Calculated properties

- the reaction RuO(cymene)* → Ru(cymene)* + O* on Ru(10-15) precovered with 8.9 O per nm², 1.69 nm² cell, cymene: p-cymene: optB88-vdW//rev-vdW-DF2 (remark: the same calculation in rev-vdW-DF2 missed its lab check on clean surfaces' barriers; the layer has a lower arrangement that the search missed; the search may have missed a lower arrangement of the layer; the clean surface was searched harder than the layer; it binds differently on the clean surface; the clean surface's cell may differ in width) energy of the transition state less that on the clean surface, both relative to the gas 1.01 eV